Computed values

formula, space group, theory, B0 [GPa]
CuFe₂O₄, P4₁22, DFT-r2SCAN, 178
Gd₃NTe₃, Cmce, r²SCAN+rVV10, 60
LiCaAs, P63/mmc, r²SCAN+rVV10, 49
InNb₂S₄, R3̄m, r²SCAN+rVV10, 56
Ag₂Ga₂Te₃S, C2, r²SCAN+rVV10, 49
MoTeSe, P3̄m1, r²SCAN+D4, 42
ZrV₂₆, Im3̄m, DFT-r2SCAN, 144
Hf₅MoN₆, C2/m, DFT-r2SCAN, 284